DFT results

Q: What does HSE06 on r²SCAN geometries give for an In atom (bonded to 5 O; 3.89 Å from the defect) at an O vacancy holding one H (charge -1; as H on metal; the missing O was bonded to 4 In; nearest metals In at 1.9 Å, In at 1.9 Å, In at 2.2 Å, In at 2.7 Å and In at 3.9 Å) in a-InGaZnO (In:Ga:Zn = 4:1:1) (remark: such values missed their lab check, which had only other elements; a learned potential made the glass; it may ionize in a larger cell; metals trap two of the electrons, and in HSE06 such forms are almost never as stable as charge +1)?
A: The ¹¹⁵In C_Q is 395 MHz.

Task: estimate the HSE06 on r²SCAN geometries result for an In atom (bonded to 6 O; 3.90 Å from the defect) at an O vacancy (charge 0; the missing O was bonded to 2 In and 1 Ga; nearest metals Ga at 1.5 Å, In at 1.6 Å, In at 2.3 Å, In at 3.2 Å and In at 3.5 Å) in amorphous In-Ga-Zn oxide (In:Ga:Zn = 10:1:1) (remark: such values missed their lab check, which had only other elements; a learned potential made the glass).
Answer: ¹¹⁵In C_Q -179 MHz